With transition-state theory on optB88-vdW//r²SCAN+rVV10, we obtain for MoCl5 adsorbed on a full inhibitor layer of (dimethylamino)trimethylsilane (bound by SiMe3(NMe2) + H* → SiC3H9* + C2H7N; 2.8 per nm²) on amorphous SiO2 with 4.1 OH per nm² (1.45 nm² cell) (remark: not checked against measurements; one patch of a glass that a learned potential made; the slab has a lower form; with estimated vibrations) a log10 of the molecular desorption rate constant in s⁻¹ at 250 °C of 10.6, a log10 of the molecular desorption rate constant in s⁻¹ at 400 °C of 12.0 and a log10 of the molecular desorption rate constant in s⁻¹ at 550 °C of 12.8.
With transition-state theory on optB88-vdW//r²SCAN+rVV10, we obtain for tricarbonyl(trimethylenemethane)ruthenium adsorbed on a full inhibitor layer of hexafluoroacetylacetone (enol) (bound by Hhfac + NH2* → C5HO2F6* + NH3; 1.7 per nm²) on amorphous Si3N4 with 4.3 NH2 and 4.3 NH per nm² (1.16 nm² cell) (remark: not checked against measurements; one patch of a glass that a learned potential made; the slab has a lower form; with estimated vibrations) a log10 of the molecular desorption rate constant in s⁻¹ at 150 °C of 10.7, a log10 of the molecular desorption rate constant in s⁻¹ at 250 °C of 12.0 and a log10 of the molecular desorption rate constant in s⁻¹ at 350 °C of 12.9.
Calculations on tricarbonyl(1,3-cyclohexadiene)ruthenium adsorbed on a full inhibitor layer of butanethiol (bound by BuSH → C4H9S* + ½ H2; 5.6 per nm²), less one molecule per cell, on clean TiN (100) facet (lateral cell area: 1.78 nm²) with transition-state theory on optB88-vdW//r²SCAN+rVV10 (remark: not checked against measurements; the reference layer relaxed to a lower form; with estimated vibrations) yield a log10 of the molecular desorption rate constant in s⁻¹ at 150 °C of 10.9 and a log10 of the molecular desorption rate constant in s⁻¹ at 250 °C of 12.3.